DFT results

## HCOOH on the (110) surface of molybdenum precovered with 8.0 chlorine atoms per nm², 1.12 nm² cell
r2SCAN+rVV10//rev-vdW-DF2 results
remark: the same calculation in rev-vdW-DF2 missed its lab check on clean surfaces
energy of adsorption (negative = exothermic): -0.73 eV
change in adsorption energy relative to the clean surface (positive = weaker binding): 1.20 eV

## reactant complex (RC) for TaF5 + CH3CH(CH3)OH → Ta(CH3CH(CH3)O)F4 + HF (protolysis, gas phase), singlet
ωB97X-D3(BJ) results
entropy with respect to the infinitely separated reactants (298 K, 1 bar): -159.6 J/(mol K)
Hirshfeld charge of the first reactant fragment: -0.30 e

## BiPdTe [P213], r2SCAN structure
LAK results
remark: without dispersion, so weakly bound layers or chains may lie too far apart
areal ballistic conductance for transport normal to the (001) plane: 0.357 ×10¹⁵ S/m²
areal ballistic conductance for transport normal to the (110) plane: 0.332 ×10¹⁵ S/m²
areal ballistic conductance for transport normal to the (111) plane: 0.336 ×10¹⁵ S/m²

## GaN (10-10) surface, otherwise clean, reaction In(CH3)3(g) + NH2* → NH(In(CH3)2)* + CH4(g) (exchange with a surface group; the two bonds swap partners) at a surface Ga atom, a neighbouring N bears H, 1.32 nm² cell
r2SCAN+rVV10 results
remark: other bonds change too
Bader charge of the reacting N atom at the transition state: -1.39 e
Bader charge of the reacting H atom at the transition state: 0.39 e
Bader charge of the reacting In atom at the transition state: 1.42 e
Bader charge of the reacting C atom at the transition state: -0.41 e

## Si0.5Ge0.5(100)-(2×1) slab whose dimer atoms each carry one H, surface Ge atom (bonded to H and 2 Ge, and to C of the adsorbate; 0.1 Å above the adsorbate-free surface's top heavy atom) beside reacted CO (inserted into a surface Ge-Si bond), coverage 0.82 per nm²
HSE06 ΔSCF on r2SCAN+rVV10 geometries results
remark: one random arrangement of the alloy; a 3p hole stands in for the 3d one; other products may be lower
Ge 3d5/2 BE (vs. E_vac of the adsorbate-free surface, one-point calibration to experiment): 33.92 eV
Ge 3d5/2 binding energy shift relative to the substrate peak: 0.23 eV

## amorphous In-Ga-Sn oxide (In:Ga:Sn = 4:1:1)
r2SCAN meta-GGA results
remark: a learned potential made the glass; not checked against measurements
average length of In-O bonds: 2.192 angstrom
average length of Ga-O bonds: 1.914 angstrom
average length of Sn-O bonds: 2.087 angstrom
mean In coordination number: 5.61
mean Ga coordination number: 4.60
mean Sn coordination number: 5.92

## the gas-phase dissociative electron attachment e⁻ + NiCl(NH2) → Ni(NH2) + Cl⁻
ωB97M-V//ωB97X-D3(BJ) results
remark: not checked against measurements
0 K thermochemical threshold energy: 0.61 eV

## InGaZnO4 with an amorphous structure, O atom (bonded to 2 In and 1 Ga; 3.82 Å from the defect) at interstitial H (charge -1; as H on metal; nearest metals Zn at 1.6 Å, Zn at 1.7 Å, Ga at 2.5 Å, Ga at 2.8 Å and In at 3.5 Å)
HSE06 on r2SCAN geometries results
remark: such values missed their lab check; a learned potential made the glass; usually not the lowest form at this charge; includes a lasting rearrangement of the glass
C_Q (e²qQ/h) of ¹⁷O: 5.78 MHz

## planar-constrained hexagonal h-GaN with 25% of the cations replaced by Zn and 25% by Si, stress-free, one quasi-random Ga24Zn12Si12N48 cell
DFT-LDA results
remark: not checked against measurements
a-axis lattice parameter: 3.235 angstrom
cell parameter c: 4.588 angstrom

## Bi3 cluster on W(110), unreacted with the surface
RPBE results
remark: the same calculation in r2SCAN+rVV10 missed its lab check
energy of the heaped or upright form less the flat-lying form: 3.01 eV

## gaseous BiI3, name: bismuth triiodide
ωB97X-D3(BJ) results
net atomic charge of bismuth in the Hirshfeld scheme: 0.41 e
per-atom I Hirshfeld charge: -0.14 e

## amorphous 2:2:1 indium-gallium-zinc oxide, In atom (bonded to 6 O; 3.75 Å from the defect) at interstitial H (charge -1; as H on metal; nearest metals In at 1.7 Å, Ga at 2.5 Å, Ga at 2.6 Å, Zn at 3.2 Å and Ga at 3.3 Å)
HSE06 on r2SCAN geometries results
remark: such values missed their lab check, which had only other elements; a learned potential made the glass; usually not the lowest form at this charge; includes a lasting rearrangement of the glass
¹¹⁵In quadrupolar coupling constant C_Q: 198 MHz